Simulation summary

AcNRh (No. 123), (110)-oriented surface by r²SCAN → electron work function 2.7 eV
CuY (No. 221), (111)-oriented surface by GGA-PBE → electron work function 3.0 eV
AlLaSi (No. 109), (110)-oriented surface by r²SCAN → electron work function 3.5 eV
GaHf2Sb3 (No. 115), (111)-oriented surface by r²SCAN → electron work function 4.4 eV
Ca2Ir (I4/mcm), (211) surface by GGA-PBE → electron work function 3.0 eV
BaPd2Sb2 (No. 139), (112)-oriented surface by r²SCAN+rVV10 → electron work function 3.9 eV
N2ScTa (No. 194), (0001)-oriented surface by GGA-PBE → electron work function 3.3 eV
Ba2Ru (No. 164), (0001)-oriented surface by GGA-PBE → electron work function 2.1 eV